First-principles data

Within hybrid DFT (HSE06), t-phase Hf₀.₅Zr₀.₅O₂ (P42/nmc) with 18.8% La (cation-site basis) and 4.69% compensating O vacancies (O-site basis) (unstressed, disorder represented by a single Hf₁₃Zr₁₃La₆O₆₁ quasirandom cell) (remark: not checked against measurements; the tetragonal cell is distorted, and is tetragonal only on average; nearer to cubic than to tetragonal) is found to have a mean optical permittivity of 4.45.

Within B3LYP-D4/C-PCM, the second intermediate in the aqueous oxidation of the Ge-Si bond of Ge(OSiH3)(SiH3)2-SiH3 (a cluster model of SiGe under its native oxide) by H2O2 (3 further explicit waters, etchant at 1 mol/L, multistep oxidation; at this point: with the bond broken and nothing in its place) is found to have a Ge-Si distance (bond to the leaving group) of 4.579 Å.

Within RPBE on rescaled r²SCAN geometries, P trapped at a vacancy of Si in TiSi2 (Fddd) (P next to 5 Ti and 9 Si, including the vacancy's formation, P taken from P2 gas, removed Si referred to the pure element) (remark: not checked against measurements) is found to have a solution energy (without zero-point energy) of -1.03 eV and a solution energy (with zero-point energy from r2SCAN) of -1.01 eV.

an isolated Rh adatom at an Cu-alloyed A-type step edge on Rh(111) (Cu in alternate edge sites) was studied in transition-state theory on RPBE with PBEsol's prefactor (remark: the same calculation in r2SCAN+rVV10 missed its lab check on barriers; the added element's arrangement is assumed), where its rate per path of descending the step by a hop (25 °C) equals 0.0074 s⁻¹, its rate per path of descending the step by a hop (100 °C) equals 5.8 s⁻¹, its rate per path of descending the step by a hop (250 °C) equals 11000 s⁻¹ and its rate per path of descending the step by a hop (400 °C) equals 760000 s⁻¹.

Interstitial F in 1T-HfS2 (P-3m1) was studied in hybrid DFT (HSE06) (remark: a lower state may be missing; this method missed its lab check), where its highest stable charge equals 1 e and its lowest stable charge equals -1 e.

an isolated pair of neutral He and As atoms (lowest electronic state found, relative to the separate atoms) was studied in scalar-relativistic LDA (remark: not checked against measurements), where its interaction energy (0.7 Å apart) equals 55.39 eV, its interaction energy (0.8 Å apart) equals 33.21 eV, its interaction energy (0.9 Å apart) equals 20.17 eV, its interaction energy (1 Å apart) equals 12.48 eV, its interaction energy (1.1 Å apart) equals 7.932 eV and its interaction energy (1.2 Å apart) equals 5.226 eV.

A Zr-for-C substitution in zinc-blende SiC (q = +2, Zr relaxed off-site to a vacancy–interstitial-like geometry, no electron–phonon scattering, defect density 1e20 cm⁻³) was studied in HSE06 (partly with r²SCAN force constants) + T-matrix and Boltzmann transport (remark: the same calculation in r2SCAN missed its lab check on dopants that give free carriers; from a small supercell, whose images affect the defect strongly), where its mean phonon-defect scattering rate from the mass change alone (2 THz) equals 0.64 ns⁻¹, its mean phonon-defect scattering rate from the mass change alone (3 THz) equals 4.5 ns⁻¹, its mean phonon-defect scattering rate from the mass change alone (4 THz) equals 26 ns⁻¹, its mean phonon-defect scattering rate from the mass change alone (6 THz) equals 330 ns⁻¹, its mean phonon-defect scattering rate from the mass change alone (8 THz) equals 99 ns⁻¹ and its mean phonon-defect scattering rate from the mass change alone (12 THz) equals 65 ns⁻¹.

the gas-phase dissociation InBrI⁺ → InBr⁺ + I was studied in ωB97M-V//ωB97X-D3(BJ) (remark: not checked against measurements), where its dissociation energy at 0 K equals 2.46 eV.

Within r²SCAN+rVV10, one Sn atom on free-standing pristine monolayer 1H-WS2 (at the transition state for passing through) is found to have a deformation energy of the sheet of 9.14 eV.

A Si atom (bonded to 4 O at 1.58 to 1.81 Å; 3.3 Å from the defect's centre; 1.3 Å into the amorphous SiO2 from the Si/SiO2 interface at the channel's upper face) at a Si dangling bond (backed by three Si, a centre of the Pb family) (charge +1; 0.5 Å into the Si from the Si/SiO2 interface at the channel's upper face) in a stack of film of HfO₂ on SiO₂-covered Si(110) was studied in r²SCAN ΔSCF on HSE06 geometries (remark: atoms' shifts narrowly missed their lab check; one small model of the interface; the frozen core made Si's shifts 12% too large in test molecules; includes this model's interface dipole), where its core-level Si 2p binding-energy shift (relative to the mean line inside the Si without the defect) equals 3.92 eV.

Within DFT (r2SCAN), InP (F-43m) with Te on 6.25% of the P sites (1.2×10²¹ cm⁻³) (periodic array of neutral dopants, at the undoped r2SCAN+rVV10 lattice) (remark: not checked against measurements; rough, as the carriers share unlike valleys) is found to have a mean linear lattice strain if the cell were freed of 0.944 %, a linear lattice strain per dopant density of 7.70 Å³ and a calculated change in the band gap from the dopants' lattice strain alone of -0.165 eV.

gaseous Ti(nPr)(OMe)3 was studied in PBE0-D3(BJ), where its dipole moment equals 1.79 D, its HOMO energy equals -6.71 eV, its calculated HOMO-LUMO gap equals 6.23 eV, its zero-point energy equals 570.6 kJ/mol, its standard entropy at 298 K equals 557 J/(mol K) and its harmonic wavenumber of the strongest infrared band equals 1205 cm-1.

Within ωB97M-V/C-PCM//B3LYP-D4, the reaction Si(SiH₃)₂(OH)-SiH₃ + H₃PO₄ (Si-Si cleavage, aqueous, Si cluster model) (direct mechanism with no adduct intermediate, 3 additional explicit waters, etchant concentration 1 mol/L) (remark: this method missed its lab check) is found to have a Gibbs energy of the reactant complex relative to the separated reactants (25 °C) of 16.1 kJ/mol, a Gibbs energy of the transition state relative to the separated reactants (Si-O forms, Si-Si breaks and H transfer, 25 °C) of 127.6 kJ/mol and a Gibbs energy of the product complex relative to the separated reactants (25 °C) of -73.4 kJ/mol.

One NO molecule in densified glassy SiO₂ (at the migration bottleneck of one glass model, inside a ring with 7 Si and 7 O members, centred 1.9 Å from the nearest atom before gas insertion, tightest contact 2.23 Å from guest N to host O) was studied in rev-vdW-DF2 on r²SCAN+rVV10 geometries (remark: not checked against measurements; the glass is a bond-switching model; the search can miss sites where the gas takes an electron or reacts; a lower path may be missing), where its barrier to permeation (highest point of the easiest path through the glass, relative to the free gas) equals 2.06 eV and its barrier to diffusion (highest point of the easiest path through the glass, relative to the lowest site) equals 1.89 eV.

The reaction Hf(NMe2)4 → HfC8H24N4(H)* (in which the surface's O-H bond parts, with what it took from the surface in brackets; Hf(NMe2)4 = tetrakis(dimethylamido)hafnium) at a full inhibitor layer of iodoethane (bound by EtI → C2H5* + I*; 1.7 per nm²) on amorphous HfO2 with 6.7 OH per nm² (1.19 nm² cell) was studied in optB88-vdW//r²SCAN+rVV10 (remark: not checked against measurements; from a constrained structure, not a true saddle; one patch of a glass that a learned potential made; other bonds change too), where its transition-state energy (relative to the separated reactants) equals -1.15 eV and its shift of the transition-state energy by the inhibitor (inhibited less uninhibited surface, each at its best site) equals 1.12 eV.

The reaction Al* + F* + SiCl4(g) → AlCl* + SiFCl3(g) at a top Al atom (originally bonded to 4 F and 2 O) on amorphous-phase AlOF (rebuilt surface, 1.39 nm² simulation cell) was studied in RPBE//r²SCAN+rVV10 (remark: not checked against measurements; one site of one small amorphous model), where its reaction energy of the ligand's uptake equals -0.03 eV.

O bound to the N vacancy in TaN (P6̄2m, #189) (vacancy creation plus O insertion beside 5 Ta, H₂O dissociating to supply O and give off H₂, removed N at the pure element's chemical potential) was studied in DFT (r2SCAN) (remark: not checked against measurements), where its solution energy (without zero-point energy) equals 1.86 eV and its solution energy (with zero-point energy) equals 1.65 eV.

Si in place of Zr at the 180° domain wall on (010) in polar orthorhombic (Pca21) ZrO2 (with the tetragonal pattern kept and the polar layers in register, charge 0, defect at (0, 0, 0) of the non-polar parent's cell, one defect per 54 Å² of wall) was studied in r²SCAN on r²SCAN+rVV10 geometries (remark: not checked against measurements; the defect partly reverses its neighbours; the wall slides freely from some places; the wall is held partway through a step, so it depends on the defects' spacing), where its binding energy to the wall (positive if they attract) equals 0.819 eV.

O-site vacancy in amorphous quaternary In–Ga–Zn–O, In:Ga:Zn = 1:3:6 (154-atom cell, configuration 4) was studied in DD-PBE0 (remark: a learned potential made the glass; not checked against measurements; corrected for the glass's own relaxation), where its transition level below conduction band (+2/0, between each charge's most stable site) equals 0.50 eV.

Ge2H6 adsorbed on 2×1 reconstruction of the Si₀.₅Ge₀.₅ (100) surface terminated with one chlorine per dimerized atom (1.22 nm² periodic slab model) was studied in r²SCAN+rVV10 (remark: a lower, reacted state exists; one random arrangement of the alloy), where its shortest distance from the molecule's Ge to the surface's Cl equals 3.66 Å.

Vacancy-assisted Ti migration in W (Im3̄m, #229) (on the W sublattice, in a pair with one W vacancy) was studied in PBEsol on r²SCAN geometries (remark: not checked against measurements), where its migration barrier (in all three dimensions) equals 1.84 eV, its top of the highest hop in which the guest moves (above the lowest guest-vacancy pair) equals 1.36 eV and its solute-vacancy binding energy (positive if they attract) equals -0.08 eV.

the gas-phase ligand exchange MoO2F2 + AlH3 → MoH(O)2F + AlH2F was studied in PBE0-D3(BJ)//ωB97X-D3(BJ) (remark: not checked against measurements), where its transition-state enthalpy at 298 K (relative to the separated reactants, singlet path, step 2 of 2) equals -94.2 kJ/mol.

the cleavage of the Ge–O bond by HF in water for the Ge(OH)₂F-OSiH₃ cluster model of oxidized SiGe (3 extra explicit H2O, [etchant] = 1 M, associative alternative to the lowest pathway found) was studied in PBE0-D3(BJ)/SMD//B3LYP-D4 (remark: this method missed its lab check), where its Gibbs energy barrier at 25 °C (largest rise from the reactants or any minimum reached first) equals 32.4 kJ/mol.

Within r²SCAN+rVV10, polar orthorhombic (Pca21) ZrO2 with Ce on 12.5% of the cation sites ((001) film at -2% biaxial strain, one quasi-random Zr28Ce4O64 cell) (remark: not checked against measurements) is found to have a lattice constant a of 5.200 Å, a lattice constant b of 5.010 Å and a lattice constant c of 5.216 Å.

the gas-phase reaction GaI3 + H2S → GaI2(SH) + HI was studied in ωB97M(2)//PBE0-D3(BJ) (remark: not checked against measurements; the barrier from the reactants' complex may be much higher), where its activation enthalpy at 298 K (one step, from separated reactants) equals 40.6 kJ/mol.

Within ωB97M-V/SMD//B3LYP-D4, OH⁻ attack on SiH₂(GeH₃)–H (molecular model of SiGe) in water with rupture of the Si–H bond (plus 3 explicit H2O, etchant conc. 1 M, proceeding associatively) (remark: this method missed its lab check) is found to have an electronic energy of the reactant complex relative to the separated reactants of -20.1 kJ/mol, an electronic energy of the first transition state relative to the separated reactants (Si-O forms) of -12.2 kJ/mol, an electronic energy of the first intermediate relative to the separated reactants (adduct) of -37.7 kJ/mol, an electronic energy of the second transition state relative to the separated reactants (Si-H breaks) of 9.6 kJ/mol, an electronic energy of the second intermediate relative to the separated reactants (with the bond broken and a new group on the center) of 0.8 kJ/mol and an electronic energy of the third transition state relative to the separated reactants (H transfer) of 3.9 kJ/mol.

Within DFT (PBEsol), wurtzite AlN doped with 4.17% In on the cation sites (unstressed, disorder represented by a single Al₄₆In₂N₄₈ quasirandom cell) (remark: the same calculation in r2SCAN+rVV10 missed its lab check) is found to have an optical permittivity perpendicular to c of 4.65 and an optical permittivity along c of 4.88.

Within a collision-limit estimate on ωB97M(2)//PBE0-D3(BJ), the gas-phase reaction SeCl(NCO) → SeCl + NCO (remark: not checked against measurements) is found to have a log10 of an upper bound on the high-pressure rate constant in s⁻¹ (200 °C) of -10.6, a log10 of an upper bound on the high-pressure rate constant in s⁻¹ (300 °C) of -5.8 and a log10 of an upper bound on the high-pressure rate constant in s⁻¹ (400 °C) of -2.4.

epsilon-SnCu₃ (Pmmn, #59) (relaxed using the r2SCAN functional, a the shortest axis and b the longest) was studied in r²SCAN + SOC + Boltzmann transport with a constant relaxation time (remark: the same calculation in r2SCAN missed its lab check on Hall coefficients for a constant mean free path), where its ordinary weak-field Hall coefficient at 295 K (negative if electron-like) (field along a) equals 0.228 ×10⁻¹⁰ m³/C, its ordinary weak-field Hall coefficient at 295 K (negative if electron-like) (field along b) equals 0.508 ×10⁻¹⁰ m³/C, its ordinary weak-field Hall coefficient at 295 K (negative if electron-like) (field along c) equals 1.19 ×10⁻¹⁰ m³/C and its ordinary weak-field Hall coefficient at 295 K (negative if electron-like) (averaged over directions) equals 0.642 ×10⁻¹⁰ m³/C.

An O atom (neighbours Ga at 1.87 Å (which has 4 O), In at 2.11 Å (4 O), In at 2.12 Å (5 O); 3.29 Å from the defect) at an O vacancy (charge 0; the missing O was bonded to 3 In and 1 Ga; nearest metals In at 1.6 Å, In at 2.2 Å, In at 2.5 Å, Ga at 2.6 Å and Zn at 3.4 Å) in low-density a-InGaZnO₄ (ρ = 4.75 g/cm³) was studied in DFT (r2SCAN) (remark: such values missed their lab check; a learned potential made the glass), where its quadrupole coupling C_Q of ¹⁷O equals 5.24 MHz and its field-gradient asymmetry η equals 0.69.

polar orthorhombic ZrO₂ whose cation sites are 6.25% Al and 6.25% Y, with 3.12% of the O sites vacant to compensate (fully relaxed, one Zr₂₈Al₂Y₂O₆₂ special quasirandom structure (SQS), single-domain, x_1 along the long axis and x_3 along P, with P referenced to fluorite) was studied in r²SCAN+rVV10 (remark: not checked against measurements; a more distorted form of the stress-free polar phase is lower), where its piezoelectric constant d33 equals -4.4 pm/V, its piezoelectric constant d31 equals -3.4 pm/V, its piezoelectric constant d32 equals -1.9 pm/V, its piezoelectric constant d15 equals -3.9 pm/V, its piezoelectric constant d24 equals 10.4 pm/V and its piezoelectric constant d33,f of a clamped film (along c) equals -5.88 pm/V.

Within PBEsol + non-self-consistent spin-orbit coupling on rescaled r²SCAN geometries, an unsupported nanowire of diameter 0.8 nm with its axis along [110], made of AlIr (Pm3̄m, #221) (16 atoms/cell, cell formula Al₈Ir₈, 300 K, I ∥ wire axis) (remark: not checked against measurements) is found to have a ballistic conductance of 3.70 G₀, a ballistic conductance per cross-sectional area of 0.566 ×10¹⁵ S/m², a ratio to the bulk's ballistic conductance per area of 1.85 and a ratio to the bulk's conductivity (at the same constant relaxation time) of 1.09.